Calculations on Sc2GaN3 (space group P-3m1, no. 164) (-1.5% biaxial strain parallel to (0001)) with hybrid DFT (HSE06) yield a theoretical Eg of 1.93 eV.